Computed values

[PET-MAD-S 1.6 (machine-learned potential)] Sn3ZrGeC3 (No. 160): bulk modulus = 107 GPa
[SevenNet-0 (machine-learned potential)] HfZrGe2O8 (I-4): bulk modulus = 208 GPa
[DFT (PBEsol)] In3P2Sb (No. 156): bulk modulus = 56 GPa
[MACE-MPA-0 (machine-learned potential)] AgTe3 (Im-3m): bulk modulus = 47 GPa
[PET-OMat-S (machine-learned potential)] ordered Cd0.75Hg0.25Se (No. 215): bulk modulus = 44 GPa
[PET-OMat-S (machine-learned potential)] ordered Sn0.25Ge0.375Si0.375 (No. 160): bulk modulus = 57 GPa
[MACE-MPA-0 (machine-learned potential)] FeCuSe2 (No. 156): bulk modulus = 55 GPa
[RPBE] Sr3In (Fm-3m): bulk modulus = 18 GPa